When Ge2Si3C3Sn2 (space group No. 160) is calculated with MACE-MPA-0 (machine-learned potential) (remark: without LO-TO splitting), the highest zone-center phonon frequency is 744 cm⁻¹. When SnSi2 (space group P3m1) is calculated with GFN1-xTB (tight binding), the volume is 25.3 Å³ per atom. When Ga4TeSe2S (space group P3m1) is calculated with PET-MAD-S 1.6+D3(BJ) (machine-learned potential), the elastic constant C44 is 10.48 GPa. We ran RPBE on the Ru-Ni-Al compound RuNiAl2 (space group No. 123) and found that its density of states within about 0.2 eV of the Fermi level is 0.360 states/eV per atom and its mean Fermi velocity is 5.186 10⁵ m/s. We ran TPSS on ordered Ge0.5Si0.5O2 (space group No. 4) (ε_biax = -1.2% in the (100) plane) and found that its mean electron effective mass is 0.60 electron masses. We ran GFN1-xTB (tight binding) on SnSi7 (space group P-4m2) and found that its bulk modulus is 82 GPa. When ZrSn2S5Se (space group No. 156) is calculated with PBE0@PBE, the computed band gap is 2.30 eV. We ran rev-vdW-DF2 on the Ti-Nb compound Ti9Nb (space group No. 187) (uniaxial strain ε = +3% along [0001]) and found that its density of states within about 0.2 eV of the Fermi level is 1.284 states/eV per atom. When the Rh-Pt compound RhPt (space group No. 166) (shear strain of +3.6% between the [1-100] and [11-20] directions) is calculated with DFT-PBEsol, the lowest optical phonon at the zone centre (negative if imaginary) is 121.7 cm⁻¹. We ran DFT-PBE on MgS (magnesium sulfide) (space group No. 186) (uniaxial strain ε = -1% along [1-100]) and found that its computed band gap is 3.39 eV. When BaSrTi2O6 (barium strontium titanium oxide) (space group No. 123) is calculated with DFT-PBE (remark: without LO-TO splitting), the highest zone-center phonon frequency is 683 cm⁻¹. We ran PBE+D3(BJ) on MgSn4O5 (space group R3m) (on the lattice of MgZn4O5) and found that its computed band gap is 0.00 eV. We ran PET-OMAD-S (machine-learned potential) on ZnLu2S4 (zinc lutetium sulfide) (space group No. 227) and found that its lowest optical phonon at the zone centre (negative if imaginary) is 49.15 cm⁻¹. When SrHfO3 (strontium hafnium oxide) (space group No. 63) is calculated with MACE-MPA-0 (machine-learned potential), the formation energy is -3.55 eV per atom. As measured, SrHfO3 (Pnma) has a formation enthalpy of -426.26 kcal/mol (298 K). When Pb3S2Se (space group No. 71) (uniaxial strain ε = -1.5% along [100]) is calculated with optB88-vdW, the computed smallest direct gap is 0.581 eV. We ran GFN1-xTB (tight binding) on InGa3N3As (space group No. 156) and found that its volume is 16.4 Å³ per atom.